Calculated properties

IGZO (P2/m, monoclinic), vacancy–tungsten defect pair (VZn–WIn), Ga and Zn ordered in rows, charge 0, spin 1/2, on the In site with 6 O at a mean 2.19 Å, about C1 symmetry, nucleus: O with 1 Ga at 1.92 Å, 2 In at 2.16 to 2.19 Å and 1 W at 2.60 Å, 2.6 Å from the atom with the most spin
functional: DD-PBE0 on HSE06 geometries
remark: sensitive to the k-mesh
electric quadrupole interaction constant eQV_zz/h of O-17: -1.77 MHz
atomic spin population (Voronoi partitioning): 0.012 electrons

zircon-type ZrSiO4, hydrogen–aluminum defect pair (H_i–Al_Si), charge -1, spin 1/2, about C1 symmetry, nucleus: O with 1 Si at 1.61 Å and 2 Zr at 2.17 to 2.19 Å, 2.17 Å from the atom with the most spin
functional: DD-PBE0 on HSE06 geometries
remark: this charge is never the stable one; the sign means little, as η is near 1
electric quadrupole interaction constant eQV_zz/h of O-17: -2.79 MHz

HfZrO4 (Pc), La on Zr's site next to Y on Hf's site, polar orthorhombic phase, Hf and Zr in alternate (001) planes, charge -1, spin 1/2, about C1 symmetry, nucleus: O with 1 Zr at 2.10 Å, 2 Hf at 2.12 to 2.28 Å and 1 La at 2.45 Å, 4.7 Å from the atom with the most spin
functional: r2SCAN on HSE06 geometries
remark: this charge is never the stable one
electric quadrupole interaction constant eQV_zz/h of O-17: -1.48 MHz
atomic spin population (Voronoi partitioning): 0.023 electrons

rutile germania (P42/mnm, tetragonal), silver on the germanium site (AgGe), charge 0, spin 1/2, about D2h symmetry, nucleus: O with 2 Ge at 1.82 Å and 1 Ag at 2.05 Å, 2.05 Å from the atom with the most spin, mean of 2 alike
functional: r2SCAN on HSE06 geometries
electric quadrupole interaction constant eQV_zz/h of O-17: 8.34 MHz
atomic spin population (Voronoi partitioning): 0.173 electrons

low quartz (silica), phosphorus–gallium defect pair (PSi–GaSi), charge +1, spin 1/2, about C1 symmetry, nucleus: O with 2 Si at 1.59 to 1.64 Å, 2.59 Å from the atom with the most spin
functional: r2SCAN on HSE06 geometries
remark: HSE06, which gave the structure, may spread the hole too far
electric quadrupole interaction constant eQV_zz/h of O-17: -4.83 MHz
atomic spin population (Voronoi partitioning): 0.045 electrons

monoclinic ZrO2 (P21/c), vanadium (V, which isn't a vacancy) on Zr's site, charge -1, spin 1, about C1 symmetry, nucleus: O with 3 Zr at 2.13 to 2.21 Å and 1 V at 2.33 Å, 2.33 Å from the atom with the most spin
functional: r2SCAN on HSE06 geometries
electric quadrupole interaction constant eQV_zz/h of O-17: -0.46 MHz
atomic spin population (Voronoi partitioning): -0.002 electrons

hafnium silicate (I41/amd, tetragonal), lanthanum–lanthanum defect pair (LaHf–LaHf), charge -1, spin 1/2, about C2h symmetry, nucleus: O with 1 Si at 1.62 Å and 2 Hf at 2.06 to 2.33 Å, 6.27 Å from the atom with the most spin, mean of 2 alike
functional: r2SCAN on HSE06 geometries
electric quadrupole interaction constant eQV_zz/h of O-17: -2.56 MHz
atomic spin population (Voronoi partitioning): 0.027 electrons

bixbyite indium(III) oxide, silver on the indium site (AgIn), charge -1, spin 1/2, on the In site with 6 O at a mean 2.19 Å, about C2 symmetry, nucleus: O with 1 Ag at 2.12 Å and 3 In at 2.15 to 2.20 Å, 2.12 Å from the atom with the most spin, mean of 2 alike
functional: PBEsol on HSE06 geometries
remark: the sign means little, as η is near 1
electric quadrupole interaction constant eQV_zz/h of O-17: -1.99 MHz

Si2N2O (Cmc21), B on Si's site next to N on O's site, charge +1, spin 1/2, about C1 symmetry, nucleus: O with 2 Si at 1.60 to 1.64 Å, 4.02 Å from the atom with the most spin
functional: r2SCAN on HSE06 geometries
electric quadrupole interaction constant eQV_zz/h of O-17: -5.14 MHz
atomic spin population (Voronoi partitioning): 0.007 electrons

anatase titanium dioxide, manganese on the titanium site (MnTi), charge +1, spin 2, about Cs symmetry, nucleus: O with 1 Mn at 1.88 Å and 2 Ti at 1.95 to 2.02 Å, 1.88 Å from the atom with the most spin, mean of 2 alike
functional: r2SCAN on HSE06 geometries
remark: a lower, rearranged state exists; a state with opposed spins is lower; the ground state is unsure
electric quadrupole interaction constant eQV_zz/h of O-17: -3.15 MHz
atomic spin population (Voronoi partitioning): 0.108 electrons

wurtzite ZnO (P63mc), Li on Zn's site next to S on O's site, charge 0, spin 1/2, about Cs symmetry, nucleus: O with 1 Li at 1.88 Å and 3 Zn at 1.94 to 1.95 Å, 3.17 Å from the atom with the most spin
functional: r2SCAN on HSE06 geometries
remark: this charge is never the stable one
electric quadrupole interaction constant eQV_zz/h of O-17: 2.94 MHz
atomic spin population (Voronoi partitioning): 0.061 electrons

monoclinic HfO2 (P21/c), C on O's site next to La on Hf's site, charge 0, spin 1/2, on the O site with 4 Hf at a mean 2.20 Å, about C1 symmetry, nucleus: O with 3 Hf at 2.02 to 2.14 Å, 4.49 Å from the atom with the most spin
functional: r2SCAN on HSE06 geometries
electric quadrupole interaction constant eQV_zz/h of O-17: -0.91 MHz
atomic spin population (Voronoi partitioning): 0.017 electrons

bixbyite yttria, vacancy–aluminum defect pair (VO–AlY), charge +1, spin 1/2, on the Y site with 6 O at a mean 2.28 Å, about C1 symmetry, nucleus: O with 1 Al at 1.87 Å and 3 Y at 2.37 to 2.53 Å, 2.37 Å from the atom with the most spin
functional: r2SCAN on HSE06 geometries
electric quadrupole interaction constant eQV_zz/h of O-17: -2.52 MHz
atomic spin population (Voronoi partitioning): 0.040 electrons

rutile SnO2 (P42/mnm), N on O's site next to Zn on Sn's site, charge -2, spin 1/2, about C2v symmetry, nucleus: O with 3 Sn at 2.02 to 2.10 Å, 2.7 Å from the atom with the most spin
functional: r2SCAN on HSE06 geometries
electric quadrupole interaction constant eQV_zz/h of O-17: 5.79 MHz
atomic spin population (Voronoi partitioning): 0.000 electrons

α-Al2O3 (R-3c), Si on Al's site next to Si on Al's site, charge +1, spin 1/2, about C1 symmetry, nucleus: O with 1 Si at 1.73 Å and 3 Al at 1.89 to 2.10 Å, 1.73 Å from the atom with the most spin
functional: HSE06 hybrid DFT
remark: this charge is never the stable one; the sign means little, as η is near 1
electric quadrupole interaction constant eQV_zz/h of O-17: 2.95 MHz
quadrupolar asymmetry parameter η_Q: 0.96

MgO (Fm-3m), S on O's site, charge +3, spin 1/2, about C1 symmetry, nucleus: O with 6 Mg at 2.08 to 2.17 Å, 3.35 Å from the atom with the most spin
functional: PBEsol on HSE06 geometries
remark: this charge is never the stable one; the sign means little, as η is near 1
electric quadrupole interaction constant eQV_zz/h of O-17: 0.86 MHz

β-gallium(III) oxide (C2/m, monoclinic), vacancy–calcium defect pair (VGa–CaGa), charge -1, spin 1/2, on the Ga site with 4 O at a mean 1.84 Å and the Ga site with 6 O at a mean 2.00 Å, about C1 symmetry, nucleus: O with 3 Ga at 1.83 to 1.95 Å, 2.56 Å from the atom with the most spin
functional: r2SCAN on HSE06 geometries
electric quadrupole interaction constant eQV_zz/h of O-17: 6.85 MHz
atomic spin population (Voronoi partitioning): 0.014 electrons

tetragonal SrTiO3 (I4/mcm), W on Ti's site, charge +1, spin 1/2, about C1 symmetry, nucleus: O with 1 Ti at 1.96 Å, 1 W at 1.97 Å and 2 Sr at 2.72 to 2.81 Å, 1.97 Å from the atom with the most spin
functional: r2SCAN on HSE06 geometries
remark: some of the distortion may be the host's own
electric quadrupole interaction constant eQV_zz/h of O-17: -1.33 MHz
atomic spin population (Voronoi partitioning): 0.018 electrons